Simulation summary

Within HSE06+D3(BJ), interstitial H near the interface of amorphous Al2O3 on monolayer MoS2 (0.4 Å into the monolayer MoS2 from interface 1, bonded to 1 O at charge +1, bonded to 1 S at charge -1) (remark: one site in one model; one charge is only metastable; includes a wider rearrangement of the stack; its depth differs with its charge; this method missed its lab check; includes rebonding) is found to have a vertical level above valence band of monolayer MoS2 (charge 0 to +1) of 0.80 eV, a relaxation energy after the vertical transition (charge 0 to +1) of 3.13 eV and a mass-weighted displacement ΔQ between the charge states (+1/0) of 5.0 amu^½ Å.